At the r2SCAN+rVV10 level, a free-standing (110) film of 6 cation layers cut from tetragonal (P42/nmc) ZrO2 (indexed on a 3.6 × 3.6 × 5.2 Å cell, with 2 × (O replaced by NH) on each face per 26 Å² cell) (remark: not checked against measurements; it may have no barrier to the lower form; only metastable) shows a cation layer 1–2 spacing change vs. bulk (layer 1 at surface, avg. of both sides) of -4.4 %, a cation layer 2–3 spacing change vs. bulk (layer 1 at surface, avg. of both sides) of 1.3 % and a cation layer 3–4 spacing change vs. bulk (layer 1 at surface, avg. of both sides) of 0.2 %.